Task: estimate the Hartree-Fock result for Pb2AlNbO6 (I4/m).
Answer: lowest Γ-point phonon frequency excluding acoustic modes (imaginary reported as negative) -78.92 cm^-1

Q: What does PET-OMAD-S (machine-learned potential) give for AgTl3P2Se2 (P-4m2)?
A: The second-order elastic constant C44 is 26.89 GPa, the ν_VRH is 0.325, the longitudinal sound speed in the polycrystalline material is 3.348 km/s, the shear sound speed (polycrystalline) is 1.704 km/s and the Θ_D (elastic) is 187.7 K.

Task: estimate the DFT (r2SCAN) result for Hg5SSeTe3 (R3m) (uniaxial strain ε = +1% along [0001]).
Answer: lowest Γ-point phonon frequency excluding acoustic modes (imaginary reported as negative) 13.72 cm^-1

Q: What does DFT (r2SCAN) give for Cs4InF5 (I4)?
A: The crystal density is 4.814 g cm⁻³, the mean NN distance is 2.690 Å, the a is 9.152 Å, the c is 6.107 Å and the mean first-shell distance ⟨R⟩ for the In site is 2.146 Å.

Q: What does DFT-PBEsol give for ZrAuZn2 (Fm-3m)?
A: The average DOS within approximately ±0.2 eV of the Fermi level is 0.503 states/eV per atom, the average electron speed at the Fermi level is 4.428 10⁵ m/s, the VRH shear modulus G is 41.94 GPa, the Hill Young's modulus E_H is 114.1 GPa, the second-order elastic constant C11 is 173.8 GPa and the second-order elastic constant C12 is 116.8 GPa.

Q: What does DFT-PBEsol give for SrAgZnGa (R3m)?
A: The lowest Γ-point phonon frequency excluding acoustic modes (imaginary reported as negative) is 52.28 cm^-1, the phonon resistivity ρ_ph perpendicular to c at T = 300 K is 22.23 μΩ·cm, the phonon contribution to the c-axis resistivity at 300 K is 83.11 μΩ·cm, the total EPC strength λ is 0.617 and the electron MFP at 300 K is 5.352 nm.

Task: estimate the DFT-PBEsol result for Ca2ScO3Cl (P4/nmm).
Answer: hole conductivity effective mass (directional harmonic mean) 1.564 m_e

Task: estimate the DFT (r2SCAN) result for Zn2SO (Pm).
Answer: hole conductivity effective mass (directional harmonic mean) 0.511 m_e, Γ-point frequency of the computational cell's topmost phonon branch 496.4 cm^-1 and alloy formation enthalpy from the R3m parent compounds ZnO and ZnS 78.00 meV atom⁻¹

Q: What does GFN1-xTB (tight binding) give for B5P3AsSb (R3m) (+5.4% shear, axes [1-100] and [0001])?
A: The calculated E_g^dir is 1.766 eV.

Q: What does N12 give for Y2ZrCu3 (P-3m1)?
A: The volume per atom is 19.3 Å³ per atom.

Task: estimate the PET-OMat-S (machine-learned potential) result for Zn3InAlSe3S3 (P1).
Answer: ΔH_f -0.75 eV per atom

Q: What does DFT-PBEsol give for Sr2SbBr (R-3m)?
A: The hole conductivity effective mass (directional harmonic mean) is 0.416 m_e, the VRH shear modulus G is 14.26 GPa, the Hill Young's modulus E_H is 35.89 GPa, the second-order elastic constant C11 is 49.55 GPa and the second-order elastic constant C12 is 17.93 GPa.